First-principles data

With PBE0@PBE, we obtain for SnGeS4 [No. 82] a calculated lowest direct bandgap of 3.772 eV. Calculations on a free-standing 2D crystal of tungsten telluride WTe2 with GGA-PBEsol yield a calculated lowest direct bandgap of 1.195 eV. With HSE06@PBE, we obtain for the lanthanum aluminum oxide LaAl3O6 [No. 146] a calculated lowest direct bandgap of 6.349 eV. With r²SCAN, we obtain for Ga2AlAs3 [Imm2] (+1.5% biaxial strain in the (001) plane, other dimensions held) a calculated lowest direct bandgap of 1.187 eV.